Calculated properties

α-cristobalite SiO2(101) with 4.9 single silanols per nm², band of the O-H stretch of OH bonded to Si (one mode per cell) at the reacting site before the step O-SiMe3* + ZnEt2 → O-ZnEt* + SiMe3Et (earlier: SiMe3(NMe2) binds at O-H and loses NMe2 as HNMe2), 1.6 nm² cell by r²SCAN+rVV10 (remark: not checked against measurements) => out-of-plane IR intensity per cell 31 km/mol